Calculated properties

Q: What does r²SCAN give for Li₄Mg₂Ru₂O₉ in #12?
A: The computed band gap is 1.15 eV.

Q: What does r²SCAN give for TlBa3InO5Cl2 in I4mm?
A: The total magnetic moment per atom is 0.00 μB/atom.

Task: estimate the HSE result for CuAu-ordered In₀.₅Al₀.₅As.
Answer: total magnetic moment per atom 0.00 μB/atom

Q: What does GGA-PBE give for Ho3W2B10 in P6/mmm (remark: 4f moments left out)?
A: The total magnetic moment per atom is 0.00 μB/atom.

Task: estimate the r²SCAN result for La4Cu6O4Se5 in I4/mmm.
Answer: mass per unit volume 6.85 g/cc and cohesive energy 5.20 eV per atom

Task: estimate the r²SCAN result for Sr₄PS₂Cl in #139.
Answer: average volume per atom 28.4 Å³/atom

Task: estimate the r2SCAN+rVV10 result for CsHg2Br5 in P21/m.
Answer: mass per unit volume 5.75 g/cc, energy relative to competing phases -2 meV/atom and cohesive energy 2.16 eV per atom

Experimentally, AuIn2 (Fm-3m) has a density of 10.3 g/cm³.
Task: estimate the r²SCAN result for AuIn2 in I4/mcm.
Answer: mass per unit volume 10.64 g/cc, energy relative to competing phases 120 meV/atom, cohesive energy 2.93 eV per atom and DOS(EF) 0.35 per eV per atom

Q: What does r²SCAN give for Mn2Rh4AlSn in P4/mmm?
A: The average volume per atom is 14.4 Å³/atom.

Task: estimate the GGA-PBE result for HoNbRu₄Ge₂ in #141.
Answer: E_f -0.42 eV per atom

Task: estimate the r2SCAN+U result for MnVBr₄ in #14.
Answer: average volume per atom 26.4 Å³/atom

Task: estimate the GGA-PBE result for RuRh in #187.
Answer: mass per unit volume 12.19 g/cc, energy relative to competing phases 26 meV/atom, cohesive energy 6.22 eV per atom and DOS(EF) 1.13 per eV per atom

In experiments on IrSbTe (pyrite type, P213), the density is 11.2 g/cm³ (298 K, ordered, X-ray density).
Q: What does r²SCAN give for IrSbTe in Pca21?
A: The mass per unit volume is 10.94 g/cc, the energy relative to competing phases is -93 meV/atom and the cohesive energy is 4.46 eV per atom.

Task: estimate the r2SCAN+U result for La₂Ti₄O₁₁ in #12.
Answer: E_f -3.50 eV per atom

Q: What does r2SCAN+rVV10 give for Ca₂SbTeI₅ in #12?
A: The total magnetic moment per atom is 0.00 μB/atom.

Q: What does HSE give for KAgSe in #129?
A: The computed band gap is 1.39 eV.